Simulation summary

| Compound | Symmetry | Case | Functional | Energy difference ΔE with respect to the unstrained lattice [meV/atom] | σ_uniaxial (tensile > 0) [GPa] |
|---|---|---|---|---|---|
| B5N2P2As | I-4m2 | -1% uniaxial strain along [001] | MACE-MPA-0 (machine-learned potential) | 0.507 | -1.698 |